Calculated properties

Cu2MoO5 in C2/m, (10-1) surface / r2SCAN / ionization energy: 6.65 eV
Sc3TiO6 in R-3, (21-34) surface / r2SCAN+rVV10 / ionization energy: 2.48 eV
LiFeO$_2$ in P4$_1$2$_1$2, (100) facet / r2SCAN+U / ionization energy: 5.62 eV
In$_2$Se$_3$ in P-3m1, (0001) facet / r2SCAN+rVV10 / ionization energy: 6.52 eV